Calculated properties

Compound  Symmetry  Case  Method  Remark  Result
Be$_{3}$MgPo$_{4}$  P-43m  -  GGA-PBEsol  -  birefringence (n$_{e}$ − n$_{o}$) 0.000
LiMgWPd9  I4/mmm  -  HSE  -  DOS within ~0.4 eV of E$_{F}$ 0.469 states/eV per atom; enthalpy of mixing ΔH$_{mix}$ from the P4/mmm end members Mg$_{2}$WPd$_{9}$ and Li$_{2}$WPd$_{9}$ 3.511 meV/atom
Al$_{5}$Ni$_{4}$Ti (110) surface  P4/mmm  4.0 Å thick  GGA-PBEsol  -  DOS within ~0.2 eV of E$_{F}$ 0.624 states/eV per atom; electron spin polarization in an energy window around E$_{F}$ 4.52 %; largest atomic spin magnetic moment 0.631 Bohr magnetons
WTaCN  P-6m2  neutral Ta vacancy, pure-element reservoirs, 32-atom supercell  DFT-LDA  doubtful: it includes the strain energy of another functional's geometry  formation enthalpy 4.57 eV
SrPdRhGe2  P4/nmm  neutral Sr vacancy, 30-atom cell, from the pure elements  GGA-PBEsol  -  formation enthalpy 3.60 eV
Au$_{5}$Lu$_{3}$  P-62m  -  GGA-PBEsol  -  ρ 15.31 g/cm³; average nearest-neighbor distance 2.874 angstrom; cell parameter a 7.250 angstrom; length of lattice vector c 3.598 angstrom; avg. distance from Lu to its 8 NNs 2.951 angstrom
Nb$_{2}$ZrCN$_{2}$ (10-10) surface  P-3m1  8.2 Å thick  HSE  -  DOS within ~0.2 eV of E$_{F}$ 0.246 states/eV per atom
Pb$_{6}$SSe$_{5}$  C2/m  -  GGA-PBEsol  -  V/N 27.8 Å^3/atom
Bi$_{3}$PS$_{3}$  P2$_{1}$/m  -  N12-SX  -  calculated largest energy gap near the Fermi level 1.107 eV; calculated HOMO-LUMO gap 1.107 eV
CdHg3ZnTe5  Cm  -  HSE  -  calculated largest energy gap near the Fermi level 0.404 eV; calculated HOMO-LUMO gap 0.404 eV
IrRu (10-10) surface  P-3m1  7.0 Å thick  r²SCAN  -  electron work function 5.14 eV
BaSrFe2O6  P4/mmm  neutral Ba vacancy, 40-atom cell, from the pure elements  GGA-PBEsol  doubtful: two programs disagree under PBEsol  formation enthalpy 8.24 eV
Au$_{2}$Nb$_{3}$  I4/mmm  Li replacing Au, 1 out of 10  HSE  -  DOS within ~0.4 eV of E$_{F}$ 0.488 states/eV per atom
Fe$_{2}$RuBa$_{3}$O$_{9}$  P-3m1  -  r²SCAN+rVV10  -  formation energy -2.25 eV per atom
tetragonal antiperovskite Li$_{2}$HOCl  -  neutral Li vacancy, 40 atoms per supercell  r²SCAN+D3(BJ)  doubtful  largest atomic shift in the host crystal 0.580 angstrom
YB$_{2}$C$_{2}$ (101) surface  I4/mcm  12.7 Å thick  WC  -  electron work function 3.12 eV
SnSi$_{3}$  P3m1  -  DFT-LDA  -  DOS within ~0.4 eV of E$_{F}$ 0.119 states/eV per atom
Al$_{5}$Ag$_{4}$Ca$_{2}$  Fmmm  neutral Ca vacancy, pure-element reservoirs, 33-atom supercell  MACE-MPA-0 (machine-learned potential)  -  formation enthalpy 2.54 eV
PdAg$_{2}$O$_{2}$ (110) surface  C2/m  8.5 Å thick  HSE  -  γ$_{surf}$ 1.26 J/m^2
Al$_{4}$NiPtIr$_{2}$  P4mm  -  HSE  -  DOS within ~0.4 eV of E$_{F}$ 0.191 states/eV per atom
Pd$_{2}$GdO$_{4}$  I4$_{1}$/a  neutral C at an interstitial site, pure-element reservoirs, 28-atom supercell  r²SCAN  -  formation enthalpy 1.74 eV
SnZnSb$_{2}$  I-42d  -  r²SCAN  -  V/N 31.6 Å^3/atom
FeMn$_{2}$B$_{2}$ (101) surface  P4/mbm  7.7 Å thick  GGA-PBEsol  -  total magnetic moment per atom 0.95 Bohr magnetons per atom
Ru$_{2}$ScP$_{2}$ (100) surface  I4/mmm  6.0 Å thick  HSE  doubtful: it includes the strain energy of another functional's geometry  γ$_{surf}$ 2.19 J/m^2